At the r2SCAN+rVV10 level, KGdGeS4 in P21 (at 300 K) shows a cutoff frequency for 50% of the phonon heat transport of 33 1/cm and a cutoff frequency for 90% of the phonon heat transport of 89 1/cm.

At the r2SCAN+rVV10 level, 1T-SnSeS (temp. 300 K) shows a cutoff frequency for 50% of the phonon heat transport of 45 1/cm and a cutoff frequency for 90% of the phonon heat transport of 106 1/cm.

According to r²SCAN, YMnS3 in Pnma (at 300 K) has a cutoff frequency for 50% of the phonon heat transport of 51 1/cm and a cutoff frequency for 90% of the phonon heat transport of 208 1/cm.

According to r²SCAN, Ge₃Si₂O(PO₄)₆ in P-31c, no. 163 (temp. 300 K) has a cutoff frequency for 50% of the phonon heat transport of 60 1/cm and a cutoff frequency for 90% of the phonon heat transport of 226 1/cm.

At the r²SCAN level, SrCd2P2 in P-3m1 (at 300 K) shows a cutoff frequency for 50% of the phonon heat transport of 48 1/cm and a cutoff frequency for 90% of the phonon heat transport of 97 1/cm.

According to r²SCAN, olivine-type NaGdGeO₄ (temp. 300 K) has a cutoff frequency for 50% of the phonon heat transport of 51 1/cm and a cutoff frequency for 90% of the phonon heat transport of 128 1/cm.

At the r²SCAN level, Ba₂Y₃Si₂O₈F₅ in Pba2, no. 32 (temp. 600 K) shows a cutoff frequency for 50% of the phonon heat transport of 43 1/cm and a cutoff frequency for 90% of the phonon heat transport of 421 1/cm.

According to r2SCAN+U, Ba₇Fe(BO₃)₆ in R-3, no. 148 (temp. 300 K) has a cutoff frequency for 50% of the phonon heat transport of 38 1/cm and a cutoff frequency for 90% of the phonon heat transport of 85 1/cm.

According to r2SCAN+rVV10, Ca₅GeBr₁₂ in C2/m, no. 12 (temp. 300 K) has a cutoff frequency for 50% of the phonon heat transport of 35 1/cm and a cutoff frequency for 90% of the phonon heat transport of 80 1/cm.

At the r2SCAN+U level, ZnInMoF₆ in P312, no. 149 (temp. 300 K) shows a cutoff frequency for 50% of the phonon heat transport of 57 1/cm and a cutoff frequency for 90% of the phonon heat transport of 201 1/cm.

According to r2SCAN+U, SrVO₃ in P2₁/m, no. 11 (temp. 300 K) has a cutoff frequency for 50% of the phonon heat transport of 59 1/cm and a cutoff frequency for 90% of the phonon heat transport of 294 1/cm.

At the r²SCAN level, Ca2MgP2 in Cmc21 (at 300 K) shows a cutoff frequency for 50% of the phonon heat transport of 64 1/cm and a cutoff frequency for 90% of the phonon heat transport of 189 1/cm.

According to r²SCAN, Ti₂FeNiSb₂ in R3m, no. 160 (temp. 600 K) has a cutoff frequency for 50% of the phonon heat transport of 75 1/cm and a cutoff frequency for 90% of the phonon heat transport of 140 1/cm.

According to r2SCAN+rVV10, Si₂Te₃ (disilicon tritelluride) in P-31m, no. 162 (temp. 300 K) has a cutoff frequency for 50% of the phonon heat transport of 37 1/cm and a cutoff frequency for 90% of the phonon heat transport of 65 1/cm.

At the r2SCAN+U level, SrZnNiF6 in P-31c (at 300 K) shows a cutoff frequency for 50% of the phonon heat transport of 52 1/cm and a cutoff frequency for 90% of the phonon heat transport of 127 1/cm.

At the r²SCAN level, CuBSeS in I2₁2₁2₁, no. 24 (temp. 600 K) shows a cutoff frequency for 50% of the phonon heat transport of 49 1/cm and a cutoff frequency for 90% of the phonon heat transport of 93 1/cm.

According to r2SCAN+rVV10, InAl₄Sb₅ in Imm2, no. 44 (temp. 300 K) has a cutoff frequency for 50% of the phonon heat transport of 33 1/cm and a cutoff frequency for 90% of the phonon heat transport of 89 1/cm.

According to r²SCAN, InAl₇N₈ in Cm, no. 8 (temp. 600 K) has a cutoff frequency for 50% of the phonon heat transport of 103 1/cm and a cutoff frequency for 90% of the phonon heat transport of 362 1/cm.

According to r²SCAN, ilmenite-type zinc tin trioxide (temp. 600 K) has a cutoff frequency for 50% of the phonon heat transport of 62 1/cm and a cutoff frequency for 90% of the phonon heat transport of 194 1/cm.

At the r2SCAN+rVV10 level, SrCaTe₂ in R-3m, no. 166 (temp. 300 K) shows a cutoff frequency for 50% of the phonon heat transport of 56 1/cm and a cutoff frequency for 90% of the phonon heat transport of 94 1/cm.

According to r2SCAN+rVV10, Sr2HfS4 in Pbam (at 300 K) has a cutoff frequency for 50% of the phonon heat transport of 51 1/cm and a cutoff frequency for 90% of the phonon heat transport of 143 1/cm.

According to r²SCAN, Cu₄TiS₄ in I-42m, no. 121 (temp. 600 K) has a cutoff frequency for 50% of the phonon heat transport of 40 1/cm and a cutoff frequency for 90% of the phonon heat transport of 70 1/cm.

At the r²SCAN level, tetragonal thulium digermanate (temp. 300 K) shows a cutoff frequency for 50% of the phonon heat transport of 55 1/cm and a cutoff frequency for 90% of the phonon heat transport of 97 1/cm.

At the r²SCAN level, Ni3Ti-type TiPd₃ (temp. 300 K) shows a cutoff frequency for 50% of the phonon heat transport of 77 1/cm and a cutoff frequency for 90% of the phonon heat transport of 158 1/cm.